Simulation summary

1. 4H-SiC (P63mc), Cl on C's site next to interstitial F, 4H polytype, charge -1, spin 1/2, on the hexagonal site of C, about C1 symmetry, nucleus: Si with 4 C at 1.88 to 1.90 Å and 1 Si at 2.64 Å, 2.64 Å from the atom with the most spin: PBEsol on HSE06 geometries (remark: rough, as it's sensitive to the k-mesh; the isotropic part lacks core polarization) isotropic hyperfine interaction with the ²⁹Si nucleus -0.39 MHz, ²⁹Si anisotropic HFCC A_aniso (A∥ = A_iso + 2A_aniso) -1.40 MHz